Simulation summary

| Crystal | Space group | System | Theory | Remark | Result |
|---|---|---|---|---|---|
| Cl4MgZn | - | two-dimensional (2D) nanosheet | PBEsol | - | ionization energy 7.81 eV |
| BiLiSe2 | P4mm | - | LDA | doubtful: the gap is so narrow that the bands may be inverted | hole mass (harmonic mean over directions) 0.256 m_e |